Task: estimate the vdW-DF-cx result for C5H6N2O5 (space group P-1).
Answer: calculated band gap 2.64 eV

Task: estimate the hybrid DFT (HSE06) result for Ruddlesden-Popper Ba₂ZrO₄ (ε_[001] = +1%, uniaxial).
Answer: calculated band gap 4.68 eV

Q: What does HSE12 give for Na4ZnP2 (space group R-3m)?
A: The calculated band gap is 1.82 eV.

Q: What does DFT (LDA) give for MnFeSi₂ (space group P4/mmm)?
A: The calculated band gap is 0.00 eV.

Q: What does DFT (LDA) give for Sr4Zr4O11 (space group Amm2) (remark: doubtful: the gap is so narrow that the bands may be crossed or inverted)?
A: The calculated band gap is 0.10 eV.

Task: estimate the hybrid DFT (HSE06) result for BaSr₃O₃ (space group Imm2) (-0.5% (001) biaxial strain).
Answer: calculated band gap 0.67 eV

Task: estimate the DFT (r2SCAN) result for MnFe₂Si (space group P4/mmm).
Answer: calculated band gap 0.00 eV

Q: What does LAK give for InGa6As6Sb (space group R3m) (at 6 GPa)?
A: The calculated band gap is 0.70 eV.